PBEsol gives the MgSi<sub>9</sub>C<sub>9</sub> (11-20) surface (No. 156) a surface energy of 3.03 J/m2.

r2SCAN predicts that ReMnB<sub>2</sub> (No. 38) has a density of 11.67 g/cm³, an energy above competing phases of 44 meV/atom, a cohesive energy of 6.11 eV/atom and a states at Fermi level of 0.33 per eV per atom.

Experiment gives SiO2 (α-quartz, P3121) a band gap of 8.9 eV. HSE06 predicts that SiO2 (C2/c) has a calculated band gap of 7.74 eV.

r2SCAN gives Li<sub>2</sub>Cu<sub>5</sub>Zn<sub>5</sub> (No. 156) a volume of 12.5 Å³/atom.

r²SCAN's bands fitted to HSE06's (with spin-orbit coupling) predicts that IrSbTe (No. 198) (temperature: 900, bands: hse06, carriers: holes, doping: 19) has a band gap of the bands used, in HSE06 with spin-orbit coupling of 1.22 eV.

r²SCAN+rVV10 predicts that BaPtP<sub>2</sub>O<sub>7</sub> (No. 15) has a volume of 14.2 Å³/atom.

r2SCAN predicts that TbScSe<sub>2</sub> (No. 166) (remark: 4f levels left out) has a calculated band gap of 0.00 eV.

Boltzmann equation in r²SCAN predicts that CrWO<sub>4</sub> (No. 113) has a share of the lattice thermal conductivity that is tunnelling between modes at 300 K by the Boltzmann equation in r2SCAN of 2.18 % and a mean width of the phonons, as a share of their frequency, at 300 K by the Boltzmann equation in r2SCAN of 0.98 %.